Computed values

The V_Co–Ar complex in CoAl (No. 221) (Ar coordinated by 8 Al and 6 Co) was studied in RPBE on rescaled r²SCAN geometries (remark: not checked against measurements; run without spin, though r2SCAN would give the crystal moments; the small cell strains the interstitial, raising its energy), where its interstitial Ar–vacancy binding energy without zero-point correction (positive = attractive) equals 4.99 eV and its Ar–vacancy binding energy (relative to interstitial Ar, positive for attraction, with r2SCAN ZPE correction) equals 5.02 eV.